Computed values

## PtPbSe3 [P21/m]
r2SCAN+rVV10 results
magnetic moment per atom: 0.00 μB/atom